formula; symmetry; theory; formation energy per atom [eV/atom]
ordered Ga0.8In0.2Sb; Imm2; LDA; -0.10
Hf3S5Te; P31m; r2SCAN+rVV10; -1.72